* As₂CCa₃Ti (space group No. 187), at a pressure of 2 GPa: DFT-PBE (remark: not the ground state) net spin moment 0.2 μB/atom
* CrOBr, sheet: HSEsol net spin moment 1.0 μB/atom